Crystal	Space group	Case	Theory	Remark	Result
Sc5Sn	Cmmm	-	r2SCAN	-	D_calc 4.01 g cm⁻³; E_hull (compound itself excluded from the hull) 39 meV atom⁻¹; E_coh 4.20 eV/atom; electronic density of states at the Fermi level N(EF) 0.79 per eV per atom
NbNi4(121) slab	I4/m, #87	-	r2SCAN	on (121), with the saddle 0.49 eV below the gas	r²SCAN barrier height Eb for dissociative chemisorption of gaseous H2O 0.00 eV
As6BaPt4	C2/c, #15	interstitial hydrogen (H(i))	the study of a defect (r2SCAN, against HSE06's band edges)	-	defect formation energy at mid-gap under the most favorable growth conditions 1.40 eV
Al5Ca	Cmcm, #63	-	r2SCAN	-	magnetic moment per atom 0.00 Bohr magnetons per atom